| compound | symmetry | case | method | N(E) within ~0.4 eV of E_F [states/eV per atom] |
|---|---|---|---|---|
| zirconium copper aluminum silicide (Zr3CuAl3Si2) | P31m | Pb substitutional on Al, site fraction 1/9 | r2SCAN+SOC | 0.384 |
| orthorhombic CuO2Sr | - | Lu substitutional on Sr, site fraction 1/8 | r2SCAN meta-GGA | 0.213 |
| Ti-Ru-Al compound Ti5Ru8Al3 | P2/m | Cd substitutional on Al (site 2 of 2), site fraction 1/6 | r2SCAN-L | 0.478 |
| Pd-In compound PdIn | P6/mmm | neutral He at an interstitial site, calculated in a cell of 36 atoms | r2SCAN meta-GGA | 0.379 |